Compound, Space group, Functional, Remark, Result
NiTeO4, P21/c, r²SCAN+DMFT at 600 K, -, DMFT fractional weight of one magnetic ion species in the states at the poorer gap edge 0.00 %
sarcopside-type Ni3(PO4)2, P2_1/c, r²SCAN+DMFT at 600 K, -, DMFT fractional weight of one magnetic ion species in the states at the poorer gap edge 52 %
SrNi4O8, R-3m, PBEsol+DMFT at 600 K, -, DMFT fractional weight of one magnetic ion species in the states at the poorer gap edge 0.00 %
Zn2VO4, Imma, PBEsol+DMFT at 600 K, -, DMFT fractional weight of one magnetic ion species in the states at the poorer gap edge 0.00 %
Co7O2(AsO6)(AsO4), Imma, PBEsol+DMFT at 600 K, -, DMFT fractional weight of one magnetic ion species in the states at the poorer gap edge 0.00 %; DMFT average long-lived local moment per Co atom 2.87 Bohr magnetons
ZnV3O8, Iba2, r²SCAN+DMFT at 600 K, -, DMFT fractional weight of one magnetic ion species in the states at the poorer gap edge 20 %
MgMo2O4, Fd-3m, PBEsol+DMFT at 600 K, -, DMFT fractional weight of one magnetic ion species in the states at the poorer gap edge 0.00 %
NaDyTi2O6, Pmn2_1, r²SCAN+DMFT at 600 K, 4f levels left out, DMFT fractional weight of one magnetic ion species in the states at the poorer gap edge 0.00 %
trirutile V2WO6, -, PBEsol+DMFT at 600 K, -, DMFT fractional weight of one magnetic ion species in the states at the poorer gap edge 61 %